Computed values

methylated amorphous SiO2 (a model of SiOCH), with 2.8 Si-CH3 and 1.4 OH per nm², reaction O-H* + RuCpEt(CO)2 → O-Ru(C5H5)(CO)2* + C2H6 (RuCpEt(CO)2 = dicarbonyl(cyclopentadienyl)(ethyl)ruthenium) at a full inhibitor layer of acetic acid (bound by AcOH + OH* → C2H3O2* + H2O; 0.7 per nm²), 1.45 nm² cell, gas at 10 Pa / transition-state theory on ωB97M-V//r²SCAN+rVV10 (remark: not checked against measurements; one patch of a glass that a learned potential made; the slab may have a lower form; with estimated vibrations) / lg(r_net / s⁻¹) per site, competing pathways excluded, T = 150 °C -20.6 / lg(r_net / s⁻¹) per site, competing pathways excluded, T = 250 °C -16.9 / lg(r_net / s⁻¹) per site, competing pathways excluded, T = 350 °C -14.4
clean W(110), ordered monolayer of the thiol C10H5F17S (R-SH → RS* + ½ H2, R = 1H,1H,2H,2H-perfluorodecyl), 3.54 molecules per nm², 1 per cell / optB88-vdW on rev-vdW-DF2 geometries (remark: not checked against measurements; noisy by about 0.05 eV) / bare-substrate work function 5.06 eV
intermediate in the aqueous cleavage of the Si-H bond of SiH2(GeH3)-H (a cluster model of SiGe) by HF2⁻, 3 further explicit waters, etchant at 1 mol/L, associative path; at this point: adduct / B3LYP-D4/C-PCM / length of the Si–H bond to the leaving group 1.486 Å / interatomic distance between Si and F in the new bond 1.934 Å / entering group–reaction centre–leaving group bond angle 86 °
neutral C atom interacting with a neutral Re atom in vacuum, lowest electronic state found, positive if the Re end is positive / scalar-relativistic r²SCAN / dipole moment with the atoms 0.5 Å apart -1.51 D / dipole moment with the atoms 0.6 Å apart -1.22 D / dipole moment with the atoms 0.7 Å apart -0.79 D / dipole moment with the atoms 0.8 Å apart -2.06 D / dipole moment with the atoms 0.9 Å apart 1.13 D / dipole moment with the atoms 1 Å apart -0.70 D
a free-standing (011) film of 8 cation layers cut from monoclinic (P21/c) ZrO2, 2×1 cell, bare / r²SCAN+rVV10 (remark: the same calculation in HSE06 missed its lab check; the k-mesh can miss a band edge) / average bulk-referenced IP of the two surfaces 6.29 eV
monoclinic HfO2 (P21/c), Ru on Hf's site, charge 0, spin 1, about C1 symmetry, nucleus: O with 1 Ru at 1.92 Å and 2 Hf at 2.07 to 2.16 Å, 1.92 Å from the atom with the most spin / HSE06 / p-orbital spin population in the atom's PAW sphere 0.069 electrons
tantalum disilicide (TaSi2) (P6_222), Ru diffusing interstitially / optB86b-vdW on r²SCAN geometries (remark: not checked against measurements) / diffusion barrier along [100] 2.04 eV / migration barrier in all three dimensions 2.16 eV / formation energy of the highest transition state for Ru migration, referenced to bulk Ru 4.69 eV
amorphous Si3N4 film surface with NH2 and NH site densities of 4.3 and 4.3 nm⁻², respectively, reaction Ru(chd)(CO)3 → Ru(chd)(CO)2* + CO (Ru(chd)(CO)3 = tricarbonyl(1,3-cyclohexadiene)ruthenium) at a full inhibitor layer of acetic acid (bound by AcOH + NH2* → C2H3O2* + NH3; 4.3 per nm²), less one molecule per cell,, 1.16 nm² cell / HSE06-D3(BJ)//r²SCAN+rVV10 (remark: not checked against measurements; an unconfirmed saddle; its edge-sharing tetrahedra may be unusually reactive; one patch of a glass that a learned potential made; the slab has a lower form) / transition-state energy referenced to the reactants at infinite separation 0.93 eV / activation energy from the adsorbed state 1.68 eV / change in transition-state energy due to the inhibitor (inhibited − uninhibited, most favorable site on each) 0.13 eV
gaseous FeI2(CO)2, name: dicarbonyldiiodoiron / binary-encounter-Bethe (BEB) theory on Hartree-Fock orbitals with an ωB97M-V threshold (remark: not checked against measurements; its ionization threshold is unsure; Hartree-Fock's electronic state may differ from DFT's; a ground state's spin is unsure) / electron collisional ionisation rate coefficient in a Maxwellian plasma with kT_e = 2 eV 9.3e-16 m³/s / electron collisional ionisation rate coefficient in a Maxwellian plasma with kT_e = 3 eV 6.4e-15 m³/s / electron collisional ionisation rate coefficient in a Maxwellian plasma with kT_e = 5 eV 3.4e-14 m³/s / electron collisional ionisation rate coefficient in a Maxwellian plasma with kT_e = 10 eV 1.5e-13 m³/s
Be-doped wurtzite ZnO with Be on 16.7% of cation sites, stress-free, one quasi-random Zn40Be8O48 cell, lowest unconstrained path found for polarization reversal in 48 formula units / HSE06 on r²SCAN+rVV10 geometries (remark: not checked against measurements) / polarization reversal barrier 45.7 meV per formula unit
HZO (HfZrO4) (Pc), vacancy–C defect pair (V(O)–C(O)), an ordered alloy, in its lowest form at each charge / HSE06 (remark: not checked against measurements) / P_min (q = -2, EF at VBM), lowest principal value of the elastic dipole tensor Pij (P > 0 for expansion) 3.6 eV / median eigenvalue of Pij for q = -2 and EF = Ev (positive = lattice expansion) 7.3 eV / highest elastic dipole principal value for the defect with charge -2, Fermi level at the top of the valence band (expansion positive) 13.9 eV
NH3 adsorbed on a free monolayer of WSe2, coverage 0.66 per nm², intact / ωB97M-V//r²SCAN+rVV10 (remark: not checked against measurements) / adsorbate binding energy Eb (more negative = stronger binding) -0.18 eV
cubic gallium arsenide, As-on-Ga antisite, charge +1, spin 1/2, about Td symmetry, nucleus: As with 4 Ga at 2.45 to 2.46 Å, 3.94 Å from the atom with the most spin, mean of 12 alike / PBEsol on HSE06 geometries / eQV_zz/h at the ⁷⁵As nucleus 9.35 MHz / ∫(ρ↑ − ρ↓) dV over the atom's Voronoi cell 0.010 electrons
formation of [Ga(CH3S)(H2O)5]²⁺ from [Ga(H2O)6]³⁺ and CH3S⁻ in aqueous solution with release of H2O, ligand, in any protonation state: methanethiolate / r²SCAN-D4/SMD//B3LYP-D4 with 12 explicit outer waters (remark: the same calculation in ωB97M-V/SMD missed its lab check; the method's mean absolute error on like measurements is 1.9 log units; a structure keeps a stray imaginary mode) / log₁₀ K_bind (25 °C) 6.2
the gas-phase reaction MoO2Br2 + cyclo[CH2SiH2CH2SiH2] → MoO2(CH2SiH2CH2SiH2Br)Br, second reactant: a molecular model of a carbosilane ring of two Si; surface modeled: a low-k organosilicate / PW6B95-D3(BJ)//ωB97X-D3(BJ) (remark: not checked against measurements) / activation enthalpy at 298 K relative to the separated reactants on the singlet surface 108.7 kJ/mol
an adlayer of CH on Mo/N-terminated β-Mo2N(001), 1.08 nm² cell / rev-vdW-DF2 (remark: not checked against measurements; the surface itself rearranges; lies above a mixture of thinner and denser layers in rev-vdW-DF2) / E_form per adsorbate (mean, 9.3 nm⁻², reference states CH4(g), H2(g)) 1.32 eV
the reaction Ti(CH3NCH2)(N(CH3)2)3* → Ti(N(CH3)2)3* + CH3NCH2* on Si-terminated C54-TiSi2(111) / RPBE//rev-vdW-DF2 (remark: the surface itself rearranges) / activation energy from the adsorbed reactant 1.17 eV
Ir (Fm-3m), interstitial C, most stable site, C next to 6 Ir / r2SCAN / energy quantum of the softest of the three localised carbon vibrations with the host held fixed 74 meV / C vibrational energy ħω (middle of three modes, frozen host lattice) 74 meV / highest vibrational mode energy ħω of C (host atoms fixed) 74 meV
bare Cu(111), dichlorobis(cyclopentadienyl)hafnium adsorbed on a full inhibitor layer of aniline (bound by aniline → C6H6N* + ½ H2; 5.4 per nm²), 1.48 nm² cell / r²SCAN+rVV10 (remark: not checked against measurements) / energy change on adsorption of the intact molecule (negative if bound) -0.47 eV
amorphous indium zinc oxide with an atomic In:Zn ratio of 2:1, O atom (neighbours In at 2.13 Å (which has 6 O), In at 2.18 Å (3 O), In at 2.22 Å (5 O), In at 2.32 Å (5 O); 2.04 Å from the defect) at an O vacancy holding one H (charge -1; as H on metal; the missing O was bonded to 3 In and 1 Zn; nearest metals In at 1.8 Å, In at 2.0 Å, Zn at 2.1 Å, In at 3.2 Å and In at 3.4 Å) / LAK on r²SCAN geometries (remark: such values missed their lab check; a learned potential made the glass; it may ionize in a larger cell; metals trap two of the electrons, and in HSE06 such forms are almost never as stable as charge +1; includes a lasting rearrangement of the glass) / oxygen-17 quadrupolar coupling C_Q -2.84 MHz / electric-field-gradient (EFG) asymmetry η 0.39
w-aluminum nitride, O–C defect pair (O(N)–C(N)), charge 0, atom: Al with 1 C at 1.88 Å, 2 N at 1.88 Å and 1 O at 2.03 Å, 1.9 Å from the defect / r²SCAN ΔSCF (remark: such values missed their lab check, which had only other elements) / Al 2p BE shift vs. pristine crystal -0.10 eV / Al 2p initial-state CLS vs. defect-free bulk -0.01 eV / final-state contribution to the Al 2p core-level shift relative to the perfect crystal -0.09 eV
Ti2N (P42/mnm), Co migration by the vacancy mechanism, on Ti's site, paired with a vacancy of Ti / PBEsol on r²SCAN geometries / magnetic moment of Co in the lowest-energy state 0.0 Bohr magnetons
InGaZnO4 (amorphous), O atom (bonded to 4 Zn; 3.52 Å from the defect) at interstitial H (charge +1; as a hydroxyl; nearest metals Zn at 2.3 Å, Ga at 2.4 Å, Zn at 2.8 Å, In at 3.0 Å and Ga at 3.1 Å) / r2SCAN (remark: such values missed their lab check; a learned potential made the glass; the structure isn't a minimum in HSE06; includes a lasting rearrangement of the glass) / oxygen-17 quadrupolar coupling C_Q 3.07 MHz / electric-field-gradient (EFG) asymmetry η 0.42
polar orthorhombic (Pca21) ZrO2 with Ge on 6.25% of the cation sites, clamped to the polar phase's (111) plane at -2% biaxial strain, in its own lowest orientation, one quasi-random Zr30Ge2O64 cell / PBEsol (remark: not checked against measurements) / smallest pseudocubic lattice constant 5.000 Å / intermediate axis length of the pseudocubic unit cell 5.021 Å / longest pseudocubic lattice parameter 5.248 Å
otherwise clean Si(001)-(2×1) with one subsurface C atom directly below the reaction site, reaction Cl* + H* → HCl(g) (recombinative desorption) at neighbouring atoms of two dimers in one row (Si-Cl and Si-H), 2.36 nm² cell / r²SCAN+rVV10 (remark: this method missed its lab check on barriers; a bare dimer is flat rather than buckled in some state; a state with two lone dangling bonds may have a lower, spin-polarized form) / activation energy 2.84 eV / overall kinetic barrier for reaction and desorption (largest cumulative climb between any state and a later one) 3.15 eV
MgCl + Br⁻ channel of DEA to gaseous MgClBr / B2GP-PLYP-D3(BJ)//ωB97X-D3(BJ) (remark: not checked against measurements) / 0 K thermochemical threshold energy 0.82 eV
an isolated pair of neutral Fe and Pt atoms, lowest electronic state found, classical scattering by the repulsive part of the potential, Pt striking Fe at rest, by laboratory energy / scalar-relativistic r²SCAN (remark: not checked against measurements) / nuclear stopping cross section per target atom at a projectile energy of 449 eV 644 eV Å² / nuclear stopping cross section per target atom at a projectile energy of 1348 eV 1260 eV Å² / nuclear stopping cross section per target atom at a projectile energy of 4493 eV 2460 eV Å² / nuclear stopping cross section per target atom at a projectile energy of 13480 eV 4130 eV Å²
amorphous Al2O3 on amorphous SiO2, Si atom (bonded to 4 O at 1.59 to 1.64 Å; 6.0 Å into the amorphous SiO2 from the interface) in a stack / PBEsol ΔSCF on HSE06 geometries (remark: atoms' shifts narrowly missed their lab check; one small model of the interface; the frozen core made Si's shifts 12% too large in test molecules) / Si 2p XPS peak shift towards higher binding energy from the average position inside the amorphous SiO2 -0.14 eV / Si 2p binding-energy shift in the initial-state approximation, referenced to the mean line inside the amorphous SiO2 layer -0.15 eV / core-hole screening contribution to the Si 2p shift with respect to the average line in the interior of the amorphous SiO2 0.01 eV
bixbyite dysprosium oxide, As in an interstitial position / r²SCAN with HSE06 band edges (remark: a lower state may be missing) / E_ZPL (hole capture, initial charge -1) 3.02 eV / relaxation energy for hole capture in charge state -1 1.36 eV / emission bandwidth at 300 K for hole capture by a center of charge -1 0.67 eV
Si(111), with one H on each top Si atom, etch step (*Si)3SiH + HF(g) → (*Si)2SiHF + *SiH (HF breaking the Si-Si back bond), 1.15 nm² cell / r²SCAN+rVV10 (remark: this method missed its lab check on barriers) / activation barrier relative to the adsorbed state 1.81 eV / energy of the TS referenced to the separated reactants 1.67 eV / Ea,rev 1.99 eV
hybrid organosilica glass (SiCOH) with CH2 substituted for one in four bridging oxygens (simulation cell Si32C16O48H32), reaction Si-C + H2O → Si-OH + H-C of one molecule with one Si-C bond, at one 1.87 Å bond picked for a low product, with the attacked Si bonded to 2 O and 2 C, and the leaving C to 2 H and 2 Si at angles of 107°, 111° and 116° to the bond / r²SCAN+rVV10 (remark: barely checked against measurements; the glass is a bond-switching model; probably about 0.2 eV too low, to judge by coupled cluster on molecules) / ΔE‡ (relative to the separated gas molecule and glass) 1.70 eV / Ea (from the molecule's lowest state next to the bond) 2.22 eV
cadmium telluride (CdTe) (F-43m), glide on (111) with slip vector 1/2[1-10], in the shuffle set, with 2×10²⁰ free electrons per cm³ / PBEsol on r²SCAN geometries (remark: not checked against measurements) / unstable stacking fault energy γ_usf with in-plane relaxation also allowed 367 mJ/m²